Calculated properties

When Co2Si (Pnma) is calculated with HSE06, the net spin moment is 0.65 μ_B/atom. When neutral interstitial B in monoclinic YPd₆Cu₆ (C2/m, #12) (26-atom cell, from the pure elements) is calculated with r2SCAN+D3(BJ), the energy of formation is 0.59 eV. When HfCuSi2 (P4/nmm) is calculated with LDA, the DOS near EF (about ±0.2 eV) is 0.394 states/eV per atom. We ran HSE06+D3(BJ) on a film, in (101̄0) orientation, of MgZn₂O₃ (about 10 Å thick ({211} on the underlying cubic axes), with Cd for the outermost Zn) and found that its E_vac − EF is 5.38 eV. When a H dopant on an O site (site 1 of 2) in 9R-barium ruthenate (R3̄m, #166) (1 in 18) is calculated with PBEsol, the DOS near EF (about ±0.4 eV) is 0.563 states/eV per atom. We ran SCAN+rVV10 on a Na dopant on a Sr site (site 1 of 2) in orthorhombic RaSr₃S₄ (Cmmm, #65) (1 in 12) (remark: doubtful: the moment doesn't fit the electron count, so bands are partly filled on this k-mesh) and found that its total spin magnetic moment of the cell is 0.880 μ_B and its maximum atom-resolved spin moment is 0.090 μ_B. We ran PBEsol on a trigonal Li₂NbF₆(101̄0) slab (P3̄1m, #162) (4.3 Å film) and found that its DOS near EF (about ±0.2 eV) is 1.598 states/eV per atom. We ran r2SCAN on a film, in (101̄0) orientation, of FeCo₄Pt (about 10 Å thick, with Pd for the outermost Co) and found that its E_vac − EF is 4.43 eV.